Relaxed structures from a DFT study of an adlayer of CH3 on Al/Cu-terminated θ-CuAl2(101)

They can include metastable forms and reference structures, such as a clean host or a free molecule. Learned potentials proposed many of the starting structures, and made any amorphous part.

A slab (Al48C12Cu24H36), relaxed in rev-vdW-DF2 with the first 30 atoms held:
120
Lattice="12.0884 0 0 -3.0221 11.6434 0 0 0 22.5" pbc="T T F"
Al 3.979 2.763 6
Al 10.023 2.763 6
Al 0.957 6.644 6
Al 7.001 6.644 6
Al -2.065 10.525 6
Al 3.979 10.525 6
Cu 0 1.254 6.348
Cu 6.044 1.254 6.348
Cu 3.022 5.135 6.348
Cu 9.066 5.135 6.348
Cu 0 9.016 6.348
Cu 6.044 9.016 6.348
Al 0.957 3.626 6.696
Al 7.001 3.626 6.696
Al 3.979 7.507 6.696
Al 10.023 7.507 6.696
Al 0.957 11.388 6.696
Al 7.001 11.388 6.696
Al 2.065 1.235 7.896
Al 8.11 1.235 7.896
Al -0.957 5.116 7.896
Al 5.088 5.116 7.896
Al 2.065 8.997 7.896
Al 8.11 8.997 7.896
Cu 3.022 3.607 8.244
Cu 9.066 3.607 8.244
Cu 0 7.488 8.244
Cu 6.044 7.488 8.244
Cu 3.022 11.369 8.244
Cu 9.066 11.369 8.244
Al 1.964 5.928 8.547
Al 8.009 5.929 8.547
Al -0.985 9.888 8.507
Al 5.059 9.888 8.505
Al 5.031 2.09 8.591
Al 11.076 2.09 8.591
Al 3.965 7.43 9.581
Al 10.01 7.43 9.583
Al 0.946 3.602 9.692
Al 6.991 3.601 9.688
Al 0.992 11.354 9.739
Al 7.036 11.353 9.739
Cu 2.902 2.022 10.177
Cu 8.947 2.021 10.176
Cu 2.956 9.768 10.174
Cu 9 9.769 10.175
Cu -0.156 5.915 10.254
Cu 5.888 5.915 10.253
Al 0.85 0.46 10.52
Al 6.893 0.459 10.52
Al 1.091 8.013 10.486
Al 7.135 8.013 10.486
Al 3.647 4.402 10.552
Al 9.691 4.401 10.552
Al -0.899 9.729 11.235
Al 5.145 9.729 11.231
Al 4.855 1.841 11.715
Al 10.9 1.839 11.714
Cu -0.228 4.093 11.795
Cu 5.819 4.093 11.791
Cu 3.219 8.011 11.859
Cu 9.261 8.012 11.861
Cu 2.979 0.293 11.963
Cu 9.022 0.292 11.962
Al 1.709 5.804 12.088
Al 7.754 5.803 12.087
Al 1.455 2.398 12.288
Al 7.499 2.398 12.288
Al 1.502 9.96 12.263
Al 7.544 9.958 12.265
Al -1.533 6.098 12.478
Al 4.51 6.094 12.482
C 4.331 1.111 13.614
C 10.376 1.11 13.613
C -1.566 7.908 13.629
C 4.48 7.909 13.624
H -1.817 8.981 13.627
H 4.245 8.986 13.618
H -0.465 7.893 13.69
H 5.581 7.879 13.686
H 5.254 0.61 13.933
H 11.299 0.609 13.933
C 4.616 4.798 14.04
C 10.666 4.796 14.031
H 3.503 0.546 14.076
H 9.547 0.546 14.074
H 4.289 2.102 14.091
H 10.333 2.102 14.091
H -0.617 4.047 14.059
H 5.429 4.058 14.072
H 3.666 4.255 14.108
H 9.712 4.261 14.106
C 1.554 5.864 14.116
C 7.598 5.86 14.115
C 1.716 9.659 14.233
C 7.751 9.657 14.236
C 1.464 2.189 14.295
C 7.508 2.188 14.295
H 6.728 6.444 14.445
H 0.686 6.453 14.443
H 1.785 8.587 14.464
H 7.819 8.586 14.467
H 1.471 1.124 14.574
H 7.513 1.123 14.573
H 1.445 4.865 14.559
H 7.495 4.859 14.556
H 2.439 6.325 14.574
H 8.482 6.324 14.573
H 4.054 7.511 14.556
H 10.102 7.501 14.56
H 2.616 10.148 14.639
H 8.648 10.147 14.646
H 0.555 2.633 14.725
H 6.599 2.634 14.723
H 2.33 2.667 14.772
H 8.374 2.664 14.773
H 0.842 10.068 14.762
H 6.873 10.065 14.76
H -1.285 5.405 14.94
H 4.74 5.409 14.949

A slab (Al48C12Cu24H36), relaxed in rev-vdW-DF2 with the first 30 atoms held:
120
Lattice="12.0884 0 0 -3.0221 11.6434 0 0 0 22.5" pbc="T T F"
Al 3.979 2.763 6
Al 10.023 2.763 6
Al 0.957 6.644 6
Al 7.001 6.644 6
Al -2.065 10.525 6
Al 3.979 10.525 6
Cu 0 1.254 6.348
Cu 6.044 1.254 6.348
Cu 3.022 5.135 6.348
Cu 9.066 5.135 6.348
Cu 0 9.016 6.348
Cu 6.044 9.016 6.348
Al 0.957 3.626 6.696
Al 7.001 3.626 6.696
Al 3.979 7.507 6.696
Al 10.023 7.507 6.696
Al 0.957 11.388 6.696
Al 7.001 11.388 6.696
Al 2.065 1.235 7.896
Al 8.11 1.235 7.896
Al -0.957 5.116 7.896
Al 5.088 5.116 7.896
Al 2.065 8.997 7.896
Al 8.11 8.997 7.896
Cu 3.022 3.607 8.244
Cu 9.066 3.607 8.244
Cu 0 7.488 8.244
Cu 6.044 7.488 8.244
Cu 3.022 11.369 8.244
Cu 9.066 11.369 8.244
Al 8.02 5.949 8.536
Al -0.982 9.899 8.491
Al 5.013 2.086 8.588
Al 11.059 2.064 8.575
Al 2.024 5.96 8.584
Al 5.064 9.858 8.604
Al 0.917 3.58 9.616
Al 7.022 3.582 9.606
Al 10.008 7.436 9.57
Al 4.009 7.444 9.719
Al 1.002 11.328 9.742
Al 7.035 11.352 9.754
Cu 2.872 1.965 10.156
Cu 8.961 2.015 10.174
Cu -0.129 5.934 10.249
Cu 5.953 5.915 10.195
Cu 2.996 9.763 10.195
Cu 8.979 9.755 10.152
Al 0.795 0.441 10.542
Al 9.707 4.411 10.533
Al 1.1 8.037 10.475
Al 6.999 8.112 10.529
Al 6.941 0.381 10.557
Al 3.491 4.284 10.613
Al -0.925 9.711 11.2
Cu 5.769 4.023 11.609
Al 4.843 1.784 11.704
Cu -0.206 4.102 11.74
Al 10.882 1.866 11.761
Cu 9.225 7.994 11.826
Al 4.979 9.651 11.769
Cu 2.937 0.271 11.95
Cu 9.004 0.307 11.975
Al 7.717 5.8 12.021
Cu 3.144 8.042 11.967
Al 7.479 2.421 12.249
Al 1.681 5.871 12.173
Al 7.583 10.046 12.243
Al 1.454 2.414 12.27
Al 4.434 6.003 12.297
Al 1.448 9.938 12.303
Al -1.561 6.075 12.499
H -1.792 9.008 13.546
C 4.322 1.162 13.616
C -1.58 7.928 13.569
H -0.48 7.879 13.614
C 10.324 1.209 13.66
C 4.446 8.876 13.673
H 5.238 0.667 13.967
H 11.234 0.72 14.03
C 7.555 6.011 14.026
H 5.379 8.388 13.994
H 3.483 0.614 14.075
H 9.478 0.635 14.081
H 4.279 2.173 14.055
H 10.245 2.204 14.123
H 9.625 4.273 14.114
C 10.561 4.844 14.098
H 3.621 8.307 14.133
H 4.396 9.874 14.148
H -0.692 4.136 14.162
C 4.547 5.242 14.157
C 1.452 5.949 14.19
H 6.701 6.669 14.245
C 7.901 9.783 14.204
C 1.469 2.26 14.279
C 7.432 2.345 14.261
H 3.646 4.632 14.303
H 5.423 4.604 14.313
C 1.393 9.714 14.3
H 0.524 6.44 14.506
H 8.444 6.484 14.46
H 10.095 7.56 14.519
H 7.945 8.716 14.459
H 8.836 10.254 14.546
H 1.488 1.208 14.601
H 7.42 1.3 14.606
H 6.509 2.824 14.617
H 1.45 4.95 14.649
H 7.395 5.069 14.566
H 2.286 6.51 14.636
H 1.461 8.654 14.577
H 0.556 2.713 14.689
H 2.331 2.769 14.732
H 8.283 2.847 14.74
H 0.435 10.102 14.677
H 2.203 10.25 14.813
H 7.072 10.234 14.769
H 4.561 6.027 14.93
H 10.607 5.459 15.012

A slab (Al48C12Cu24H36), relaxed in rev-vdW-DF2 with the first 30 atoms held:
120
Lattice="12.0884 0 0 -3.0221 11.6434 0 0 0 22.5" pbc="T T F"
Al 3.979 2.763 6
Al 10.023 2.763 6
Al 0.957 6.644 6
Al 7.001 6.644 6
Al -2.065 10.525 6
Al 3.979 10.525 6
Cu 0 1.254 6.348
Cu 6.044 1.254 6.348
Cu 3.022 5.135 6.348
Cu 9.066 5.135 6.348
Cu 0 9.016 6.348
Cu 6.044 9.016 6.348
Al 0.957 3.626 6.696
Al 7.001 3.626 6.696
Al 3.979 7.507 6.696
Al 10.023 7.507 6.696
Al 0.957 11.388 6.696
Al 7.001 11.388 6.696
Al 2.065 1.235 7.896
Al 8.11 1.235 7.896
Al -0.957 5.116 7.896
Al 5.088 5.116 7.896
Al 2.065 8.997 7.896
Al 8.11 8.997 7.896
Cu 3.022 3.607 8.244
Cu 9.066 3.607 8.244
Cu 0 7.488 8.244
Cu 6.044 7.488 8.244
Cu 3.022 11.369 8.244
Cu 9.066 11.369 8.244
Al 4.865 1.948 8.534
Al 11.068 2.06 8.549
Al 2.05 6.026 8.546
Al 8.064 5.963 8.571
Al -0.986 9.836 8.597
Al 5.05 9.885 8.592
Al 6.81 3.43 9.374
Al 1.025 3.706 9.579
Al 4.034 7.449 9.716
Al 10.072 7.399 9.724
Al 7.055 11.345 9.663
Al 0.94 11.318 9.777
Cu 9.028 9.736 10.149
Cu 2.803 1.992 10.17
Cu 8.949 2.017 10.196
Cu -0.018 5.891 10.219
Cu 6.031 5.902 10.246
Cu 2.94 9.746 10.163
Al 6.668 0.445 10.532
Al 3.779 4.241 10.53
Al 0.948 8.131 10.522
Al 7.046 8.151 10.514
Al 0.771 0.353 10.63
Cu 10.909 3.668 10.556
Al 8.566 4.252 11.08
Cu 8.761 0.138 11.678
Cu 6.128 4.025 11.696
Al 4.935 9.535 11.688
Al -1.095 9.647 11.737
Al 4.743 1.936 11.782
Al 1.784 5.86 11.945
Cu 3.13 8.005 11.928
Cu 9.141 8.039 11.929
Cu 2.884 0.319 11.963
Al 1.135 2.609 11.982
Al 10.675 1.639 12.08
Al 10.415 5.794 12.093
Al 7.545 10.177 12.235
Al 1.513 10.063 12.267
Al 4.517 5.933 12.355
Al 7.39 2.096 12.521
Al 7.539 6.205 12.506
C -1.621 8.819 13.592
C 4.444 8.761 13.603
C 4.102 1.33 13.653
C 1.346 2.805 13.947
C 1.417 6.17 13.904
H -0.708 8.292 13.896
H 5.378 8.258 13.888
H 3.189 0.811 14.008
C 10.507 5.322 14.029
H 0.541 6.827 13.976
H 9.624 8.258 14.031
H 4.462 9.779 14.034
H 4.944 0.807 14.117
C 10.519 1.617 14.08
H 4.032 2.339 14.09
H 3.629 8.248 14.135
H -1.648 9.797 14.104
H 2.257 3.348 14.215
H -0.72 4.678 14.226
C 7.604 10.038 14.233
H 9.597 4.759 14.284
C 4.477 5.301 14.261
H 2.267 6.71 14.346
C 1.587 9.91 14.268
H 9.671 1.03 14.445
H 1.398 1.802 14.393
H 0.49 3.316 14.397
H 3.556 4.723 14.402
H 11.431 1.186 14.514
C 7.312 2.029 14.518
H 10.412 2.644 14.458
H 5.333 4.653 14.49
H 1.236 5.296 14.539
C 7.435 6.311 14.505
H 1.6 8.857 14.578
H 7.636 8.993 14.566
H 6.695 10.502 14.64
H -1.517 6.184 14.708
H 0.69 10.376 14.7
H 2.467 10.405 14.701
H 8.468 10.566 14.657
H 7.41 1.014 14.933
H 6.351 2.449 14.85
H 8.117 2.648 14.939
H 7.381 5.304 14.946
H 8.344 6.791 14.894
H 6.571 6.879 14.873
H 4.468 6.128 14.986

A slab (Al48C12Cu24H36), relaxed in rev-vdW-DF2 with the first 30 atoms held:
120
Lattice="12.0884 0 0 -3.0221 11.6434 0 0 0 22.5" pbc="T T F"
Al 3.979 2.763 6
Al 10.023 2.763 6
Al 0.957 6.644 6
Al 7.001 6.644 6
Al -2.065 10.525 6
Al 3.979 10.525 6
Cu 0 1.254 6.348
Cu 6.044 1.254 6.348
Cu 3.022 5.135 6.348
Cu 9.066 5.135 6.348
Cu 0 9.016 6.348
Cu 6.044 9.016 6.348
Al 0.957 3.626 6.696
Al 7.001 3.626 6.696
Al 3.979 7.507 6.696
Al 10.023 7.507 6.696
Al 0.957 11.388 6.696
Al 7.001 11.388 6.696
Al 2.065 1.235 7.896
Al 8.11 1.235 7.896
Al -0.957 5.116 7.896
Al 5.088 5.116 7.896
Al 2.065 8.997 7.896
Al 8.11 8.997 7.896
Cu 3.022 3.607 8.244
Cu 9.066 3.607 8.244
Cu 0 7.488 8.244
Cu 6.044 7.488 8.244
Cu 3.022 11.369 8.244
Cu 9.066 11.369 8.244
Al 5.049 2.096 8.571
Al 11.093 2.096 8.572
Al 2.027 5.977 8.572
Al 8.072 5.977 8.571
Al -0.995 9.858 8.571
Al 5.049 9.858 8.572
Al 0.992 3.577 9.705
Al 7.036 3.577 9.704
Al 4.014 7.458 9.705
Al 10.058 7.458 9.704
Al 0.991 11.34 9.705
Al 7.036 11.339 9.705
Cu 2.926 1.998 10.16
Cu 8.97 1.997 10.16
Cu -0.096 5.878 10.16
Cu 5.948 5.878 10.16
Cu 2.926 9.759 10.16
Cu 8.97 9.76 10.16
Al 0.856 0.372 10.518
Al 6.899 0.371 10.518
Al 3.878 4.254 10.518
Al 9.922 4.253 10.518
Al 0.856 8.134 10.518
Al 6.9 8.134 10.518
Al 4.877 1.87 11.716
Al 10.92 1.869 11.717
Al 1.855 5.751 11.716
Al 7.899 5.751 11.716
Al -1.168 9.632 11.716
Al 4.876 9.632 11.716
Cu 2.98 0.263 11.884
Cu 9.024 0.261 11.884
Cu -0.041 4.143 11.884
Cu 6.003 4.143 11.884
Cu 2.98 8.024 11.884
Cu 9.024 8.024 11.883
Al 1.424 2.225 12.286
Al 7.469 2.225 12.285
Al 4.448 6.107 12.285
Al 10.493 6.107 12.284
Al 1.425 9.989 12.285
Al 7.469 9.987 12.286
C 4.331 1.196 13.603
C 10.375 1.193 13.604
C 1.312 5.075 13.603
C 7.357 5.075 13.603
C -1.711 8.957 13.604
C 4.329 8.957 13.604
H 3.47 0.647 14.014
H 9.514 0.642 14.014
H 5.225 0.684 13.976
H 11.269 0.681 13.977
H 0.451 4.526 14.014
H 6.496 4.526 14.014
H 2.207 4.562 13.975
H 8.252 4.562 13.974
H -0.817 8.445 13.976
H 3.47 8.405 14.014
H 5.225 8.448 13.978
H 9.517 8.406 14.013
H 4.278 2.197 14.069
H 10.32 2.193 14.07
H 1.259 6.076 14.07
H 7.305 6.075 14.07
H -1.766 9.957 14.07
H 4.273 9.958 14.068
C 1.4 1.998 14.294
C 7.444 1.997 14.292
C 4.426 5.88 14.293
C 10.469 5.878 14.291
C 1.401 9.762 14.292
C 7.445 9.759 14.293
H 1.391 0.928 14.558
H 7.434 0.927 14.554
H 4.421 4.81 14.556
H 10.461 4.808 14.553
H 1.392 8.692 14.555
H 7.439 8.689 14.556
H 0.485 2.45 14.702
H 6.53 2.449 14.7
H 3.51 6.329 14.701
H 9.554 6.329 14.699
H 0.486 10.214 14.7
H 6.53 10.209 14.701
H 2.256 2.462 14.798
H 8.301 2.458 14.798
H -0.763 6.342 14.797
H 5.281 6.346 14.796
H 2.257 10.225 14.798
H 8.301 10.224 14.797

A slab (Al48C14Cu24H42), relaxed in rev-vdW-DF2 with the first 30 atoms held:
128
Lattice="12.0884 0 0 -3.0221 11.6434 0 0 0 22.5" pbc="T T F"
Al 3.979 2.763 6
Al 10.023 2.763 6
Al 0.957 6.644 6
Al 7.001 6.644 6
Al -2.065 10.525 6
Al 3.979 10.525 6
Cu 0 1.254 6.348
Cu 6.044 1.254 6.348
Cu 3.022 5.135 6.348
Cu 9.066 5.135 6.348
Cu 0 9.016 6.348
Cu 6.044 9.016 6.348
Al 0.957 3.626 6.696
Al 7.001 3.626 6.696
Al 3.979 7.507 6.696
Al 10.023 7.507 6.696
Al 0.957 11.388 6.696
Al 7.001 11.388 6.696
Al 2.065 1.235 7.896
Al 8.11 1.235 7.896
Al -0.957 5.116 7.896
Al 5.088 5.116 7.896
Al 2.065 8.997 7.896
Al 8.11 8.997 7.896
Cu 3.022 3.607 8.244
Cu 9.066 3.607 8.244
Cu 0 7.488 8.244
Cu 6.044 7.488 8.244
Cu 3.022 11.369 8.244
Cu 9.066 11.369 8.244
Al -0.972 9.901 8.476
Al 5.072 9.901 8.476
Al 5.059 2.095 8.594
Al 11.104 2.095 8.594
Al 1.973 5.914 8.57
Al 8.017 5.915 8.57
Al 3.978 7.439 9.593
Al 10.022 7.44 9.593
Al 0.94 3.589 9.768
Al 6.984 3.589 9.768
Al 0.957 11.406 9.77
Al 7 11.405 9.769
Cu 2.987 2.053 10.245
Cu 9.033 2.054 10.244
Cu -0.094 5.919 10.223
Cu 5.95 5.919 10.223
Cu 2.969 9.827 10.156
Cu 9.013 9.827 10.156
Al 0.738 0.629 10.484
Al 6.784 0.629 10.483
Al 3.676 4.455 10.546
Al 9.719 4.457 10.546
Al 1.101 8.071 10.505
Al 7.145 8.072 10.506
Al -0.891 9.738 11.178
Al 5.153 9.739 11.178
Cu 3.235 8.096 11.842
Cu 9.278 8.095 11.841
Cu -0.227 4.134 11.875
Cu 5.819 4.136 11.875
Cu 2.757 0.311 11.955
Cu 8.801 0.311 11.954
Al 4.883 1.785 12.046
Al 10.927 1.784 12.049
Al 1.784 5.882 12.056
Al 7.828 5.883 12.057
Al 1.571 10.188 12.227
Al 7.616 10.189 12.227
Al 1.718 2.64 12.345
Al 7.764 2.641 12.344
Al -1.347 6.226 12.392
Al 4.697 6.226 12.392
C -1.449 7.872 13.631
C 4.594 7.873 13.631
H -0.442 8.309 13.596
H 5.602 8.309 13.597
H -2.149 8.719 13.721
H 3.895 8.72 13.722
C -1.054 11.408 13.714
C 4.99 11.408 13.713
H 0.958 0.171 13.821
H 7.002 0.172 13.82
H 5.041 3.777 13.922
H 11.08 3.776 13.922
C -1.191 4.856 13.905
C 4.853 4.857 13.905
H -1.097 10.329 13.888
H 4.947 10.33 13.887
C 4.868 1.49 14.054
C 10.913 1.49 14.058
C 1.671 6.22 14.057
C 7.715 6.221 14.059
H 3.809 4.96 14.231
H 9.854 4.964 14.233
C 1.774 9.754 14.173
C 7.819 9.753 14.173
H 4.818 0.429 14.307
H 10.862 0.428 14.311
C 1.838 2.927 14.324
C 7.884 2.928 14.323
H 0.829 6.886 14.281
H 6.873 6.885 14.283
H 2.568 6.719 14.442
H 8.611 6.72 14.443
H 1.791 8.674 14.355
H 7.835 8.674 14.354
H 2.623 0.193 14.481
H 8.668 0.194 14.481
H -0.272 1.887 14.532
H 5.772 1.889 14.528
H 4.005 1.969 14.525
H 10.05 1.969 14.529
H 2.732 3.498 14.593
H 8.777 3.499 14.592
H 1.532 5.31 14.647
H 7.577 5.311 14.649
H -1.575 7.327 14.581
H 4.468 7.327 14.581
H 2.698 10.181 14.589
H 8.743 10.18 14.588
H 0.966 3.48 14.688
H 7.011 3.48 14.687
H -0.54 5.311 14.659
H 5.502 5.314 14.659
H 0.927 10.168 14.736
H 6.972 10.168 14.736
H 1.873 1.968 14.854
H 7.919 1.969 14.853

A slab (Al48C14Cu24H42), relaxed in rev-vdW-DF2 with the first 30 atoms held:
128
Lattice="12.0884 0 0 -3.0221 11.6434 0 0 0 22.5" pbc="T T F"
Al 3.979 2.763 6
Al 10.023 2.763 6
Al 0.957 6.644 6
Al 7.001 6.644 6
Al -2.065 10.525 6
Al 3.979 10.525 6
Cu 0 1.254 6.348
Cu 6.044 1.254 6.348
Cu 3.022 5.135 6.348
Cu 9.066 5.135 6.348
Cu 0 9.016 6.348
Cu 6.044 9.016 6.348
Al 0.957 3.626 6.696
Al 7.001 3.626 6.696
Al 3.979 7.507 6.696
Al 10.023 7.507 6.696
Al 0.957 11.388 6.696
Al 7.001 11.388 6.696
Al 2.065 1.235 7.896
Al 8.11 1.235 7.896
Al -0.957 5.116 7.896
Al 5.088 5.116 7.896
Al 2.065 8.997 7.896
Al 8.11 8.997 7.896
Cu 3.022 3.607 8.244
Cu 9.066 3.607 8.244
Cu 0 7.488 8.244
Cu 6.044 7.488 8.244
Cu 3.022 11.369 8.244
Cu 9.066 11.369 8.244
Al 5.039 2.105 8.549
Al -0.976 9.891 8.467
Al 5.064 9.879 8.48
Al 11.121 2.111 8.6
Al 1.964 5.911 8.559
Al 8.012 5.927 8.558
Al 3.976 7.42 9.573
Al 10.017 7.433 9.595
Al 0.98 3.599 9.779
Al 7.012 3.675 9.793
Al 0.963 11.376 9.764
Al 7.018 11.387 9.752
Cu 2.96 2.033 10.229
Cu 9.049 2.028 10.222
Cu -0.113 5.927 10.242
Cu 2.984 9.788 10.202
Cu 9.032 9.814 10.152
Cu 5.93 5.883 10.263
Al 6.91 0.502 10.396
Al 0.789 0.578 10.54
Al 3.781 4.45 10.477
Al 1.176 8.018 10.504
Al 7.152 8.058 10.504
Al 9.729 4.385 10.575
Cu 5.306 2.315 11.054
Al -0.857 9.692 11.16
Al 5.177 9.7 11.206
Cu 9.274 8.093 11.847
Cu 8.861 0.288 11.915
Cu -0.19 4.128 11.865
Cu 3.331 8.001 11.873
Cu 2.884 0.278 11.982
Al 1.829 5.8 12.001
Al 7.781 5.848 11.974
Al 10.908 1.819 12.062
Al 7.525 2.482 12.215
Al 7.667 10.209 12.233
Al 1.565 10.061 12.298
Al 1.667 2.525 12.376
Al -1.452 6.201 12.404
Al 4.81 6.042 12.452
Al 4.741 1.284 13.14
H 3.769 11.554 13.45
H 5.267 3.773 13.541
C 4.835 11.291 13.525
C 4.651 7.757 13.626
H 5.638 8.236 13.58
H 3.55 4.175 13.734
C -1.76 7.848 13.705
H 4.883 10.218 13.74
C -0.98 11.347 13.732
H -2.045 11.588 13.665
C 4.564 4.583 13.779
H 3.909 8.549 13.82
H -2.205 8.85 13.755
H -0.684 8.006 13.889
H -0.874 10.269 13.884
H -0.398 4.101 13.973
C -1.1 4.949 13.962
C 7.513 6.055 13.973
C 1.722 6.163 13.988
C 10.757 1.547 14.075
C 7.735 2.898 14.144
H 0.944 6.921 14.145
H 7.5 7.133 14.177
C 7.762 9.926 14.219
H 8.741 3.286 14.333
H 10.018 4.546 14.27
C 1.794 9.681 14.264
H 8.28 0.154 14.402
H 11.48 0.786 14.391
H 9.774 1.217 14.415
C 1.785 2.657 14.38
H 6.62 5.622 14.432
H 2.655 6.571 14.391
H 7.007 3.618 14.522
H 8.371 5.635 14.515
H 4.603 7.144 14.543
H 9.89 7.285 14.54
H 1.768 8.611 14.498
H 7.617 8.876 14.501
H 2.466 0.204 14.607
H 10.995 2.469 14.617
H 1.461 5.303 14.609
H 2.742 10.085 14.644
H 8.724 10.248 14.64
H 7.625 1.975 14.726
H -0.728 5.627 14.743
H 6.975 10.516 14.704
H 1.13 1.889 14.804
H 2.795 2.487 14.771
H 1.448 3.622 14.768
H 4.739 4.9 14.822
H 0.985 10.164 14.828
C 4.989 1.308 15.114
H 5.896 0.757 15.4
H 5.085 2.337 15.488
H 4.141 0.832 15.627

A slab (Al48C14Cu24H42), relaxed in rev-vdW-DF2 with the first 30 atoms held:
128
Lattice="12.0884 0 0 -3.0221 11.6434 0 0 0 22.5" pbc="T T F"
Al 3.979 2.763 6
Al 10.023 2.763 6
Al 0.957 6.644 6
Al 7.001 6.644 6
Al -2.065 10.525 6
Al 3.979 10.525 6
Cu 0 1.254 6.348
Cu 6.044 1.254 6.348
Cu 3.022 5.135 6.348
Cu 9.066 5.135 6.348
Cu 0 9.016 6.348
Cu 6.044 9.016 6.348
Al 0.957 3.626 6.696
Al 7.001 3.626 6.696
Al 3.979 7.507 6.696
Al 10.023 7.507 6.696
Al 0.957 11.388 6.696
Al 7.001 11.388 6.696
Al 2.065 1.235 7.896
Al 8.11 1.235 7.896
Al -0.957 5.116 7.896
Al 5.088 5.116 7.896
Al 2.065 8.997 7.896
Al 8.11 8.997 7.896
Cu 3.022 3.607 8.244
Cu 9.066 3.607 8.244
Cu 0 7.488 8.244
Cu 6.044 7.488 8.244
Cu 3.022 11.369 8.244
Cu 9.066 11.369 8.244
Al -0.97 9.891 8.472
Al 5.068 9.896 8.459
Al 5.058 2.099 8.594
Al 11.105 2.117 8.555
Al 1.966 5.925 8.564
Al 8.016 5.91 8.567
Al 3.978 7.422 9.598
Al 10.027 7.422 9.583
Al 6.998 3.585 9.765
Al 0.98 3.672 9.824
Al 0.973 11.396 9.772
Al 7.001 11.392 9.751
Cu 2.987 9.822 10.149
Cu 2.99 2.032 10.243
Cu 9.016 2.043 10.195
Cu 5.958 5.915 10.234
Cu 9.018 9.793 10.184
Cu -0.104 5.88 10.28
Al 0.859 0.489 10.417
Al 6.844 0.611 10.522
Al 9.812 4.46 10.52
Al 1.13 8.05 10.488
Al 7.208 8.024 10.512
Al 3.688 4.394 10.576
Cu 11.343 2.326 11.075
Al 5.189 9.734 11.139
Al -0.863 9.682 11.17
Cu 3.26 8.097 11.838
Cu 2.803 0.267 11.944
Cu 5.853 4.116 11.872
Cu 9.343 8.032 11.87
Cu 8.9 0.319 11.975
Al 4.891 1.78 12.024
Al 1.783 5.891 11.994
Al 7.858 5.833 12.079
Al 1.597 10.168 12.229
Al 1.465 2.433 12.258
Al 7.61 10.117 12.266
Al 7.864 2.677 12.35
Al -1.234 6.137 12.444
Al 4.684 6.209 12.404
Al 10.758 1.284 13.156
H 10.961 3.814 13.58
C -1.468 7.889 13.61
C 4.55 7.88 13.633
H -0.456 8.317 13.583
H 5.573 8.28 13.633
H 6.98 0.178 13.709
H 3.882 8.753 13.711
C -1.062 11.411 13.688
C 4.981 11.428 13.71
H 0.92 0.115 13.759
H -2.158 8.732 13.774
H 4.939 10.339 13.795
H 5.222 3.831 13.928
C 10.779 4.838 13.93
C 4.852 4.865 13.926
H -1.07 10.335 13.882
C 4.812 1.544 14.041
C 1.603 6.166 13.996
C 7.706 6.217 14.062
C 1.613 2.899 14.179
H 3.801 4.787 14.234
H 0.792 6.86 14.246
H 6.864 6.894 14.249
C 1.774 9.758 14.186
C 7.805 9.755 14.238
H 4.745 0.494 14.339
C 7.967 2.861 14.348
H 2.516 3.487 14.373
H 9.78 4.884 14.375
H 2.523 6.629 14.376
H 8.603 6.721 14.44
H 1.794 8.682 14.391
H 2.549 0.246 14.481
H 5.706 1.958 14.524
H 3.939 2.058 14.457
H 0.745 3.463 14.527
H -1.574 7.284 14.525
H 7.833 8.685 14.472
H 8.529 0.154 14.596
H 1.442 5.257 14.577
H 4.373 7.332 14.573
H 2.688 10.202 14.608
H 8.717 10.213 14.646
H 8.932 3.247 14.69
H 7.187 3.544 14.706
H -0.587 5.081 14.72
H 7.554 5.328 14.682
H 5.413 5.393 14.707
H 0.916 10.182 14.726
H 7.8 1.895 14.833
H 1.675 1.981 14.773
H 6.949 10.19 14.771
C 10.944 1.378 15.133
H 11.85 0.857 15.474
H 11.005 2.421 15.473
H 10.082 0.909 15.63
